compound  symmetry  case  functional  remark  result
corundum-type V2O3  R-3c  N atom occupying an O lattice site (N_{O}), 1 of 24 replaced  HISS  -  cell spin magnetic moment 31 μB; max. atomic spin moment m_s 1.672 μB
As2 Ge1 Te4  R-3m  Rh atom occupying a Te lattice site (RhTe) (3-fold site), 1 of 16 replaced  LDA  doubtful: it includes the strain energy of another functional's geometry  substitutional energy -0.09 eV
(110) Cu1 Sc1 Sr1 Te3 surface  Cmcm  t_film = 12.1 Å  PBEsol  -  E_surf 0.55 J/m^2
Si2 W1 Zr2  P4/mbm  -  r2SCAN+SOC  -  density of states within about 0.2 eV of the Fermi energy 0.272 states/eV per atom